Formula & Case & Method & Remark & Result \\
\hline
amorphous SiO2 slab bearing 4.1 OH per square nanometer of surface & band of the Si-O stretch of OH bonded to Si (the lower in wavenumber of 2 such; one mode per cell) at the reacting site before the step O-H* + O-Hf(C5H5)(NMe2)2* → (O)2Hf(C5H5)(NMe2)* + HNMe2 (earlier: HfCp(NMe2)3 binds at O-H and loses NMe2 as HNMe2), computational cell 1.5 nm² in area & r2SCAN+rVV10 & one small patch, and a learned potential made the glass & mean length of the stretching bonds 1.633 Å; Cartesian force constant between the bond's two atoms (along the bond) 25.1 eV/Å²; share of the named motion in the band 77 % \\
Si(100)-(2×1), with one H on each dimer atom & band of the Si-H stretch of SiH bonded to three Si (the higher in wavenumber of 2 such; 2 modes per cell) at the reacting site after the step Si-H* + Mo(NtBu)2(NMe2)2 → Si-Mo(NtBu)2(NMe2)* + HNMe2, 1.2 nm² cell & DFT-PBEsol & the product may have lower forms & mean length of the stretching bonds 1.504 Å \\
(0001) surface of β-Si3N4 bearing 6.0 NH2 and 6.0 NH per square nanometer & band of the N-H stretch of hydrogen-bonded NH bonded to two Si (the higher in wavenumber of 2 such; one mode per cell) at the reacting site after the step N-H* + SiCl4 → N-SiCl3* + HCl, computational cell 1.5 nm² in area & rev-vdW-DF2 & the product may have lower forms & mean length of the stretching bonds 1.039 Å \\